Calculated properties

compound; space group; theory; shear modulus [GPa]; modulus of elasticity [GPa]
GaTi3N2; P6_3/mmc, no. 194; DFT-r2SCAN; 127; 314
La5Bi2Sb2; C2/m, no. 12; r2SCAN+rVV10; 25; 64
CuSbAs2; I-42d, no. 122; DFT-r2SCAN; 31; 80
Li6Ba2Mg; C2/m; DFT-r2SCAN; 5; 14
Ca2CuIn3; Cm, no. 8; DFT-r2SCAN; 29; 72
VCr2B4; Immm, no. 71; DFT-r2SCAN; 222; 502
MgHgO2; R-3m, no. 166; DFT-r2SCAN; 29; 81
Pb2UTeO8; P2_1/c, no. 14; r2SCAN+rVV10; 46; 118
Y2InSe; P6_3/mmc, no. 194; r2SCAN+rVV10; 35; 89
LaPdSi3; I4mm, no. 107; DFT-r2SCAN; 58; 149
Sc3ZrO; P4/mmm, no. 123; DFT-r2SCAN; 37; 98
Ta16GaC8As7; P-6m2, no. 187; DFT-r2SCAN; 137; 343
MgPd8H6; P-1; DFT-r2SCAN; 25; 70
Li2HgSiSe4; I-42m; r2SCAN+rVV10; 16; 43
MgCoO2; P4/mmm, no. 123; r2SCAN+U+rVV10; 109; 273
Ce2Co3Ru; R-3m, no. 166; DFT-r2SCAN; 28; 78
Hf2InN; P6_3/mmc, no. 194; DFT (LDA); 99; 249
LuPdGa2; Cmcm, no. 63; DFT-r2SCAN; 57; 147
La2W2O9; P-1; r2SCAN+rVV10; 46; 123
Gd2W4O15; P21/c; DFT-r2SCAN; 28; 71
Sc3CuGa2; P-3m1, no. 164; DFT-r2SCAN; 41; 108
Nd2NCl3; Pbcn; r2SCAN+rVV10; 23; 59
CuI3; P-1; r2SCAN+rVV10; 9; 23
tristrontium tungstate (Sr3WO6); R-3, no. 148; r2SCAN+rVV10; 34; 92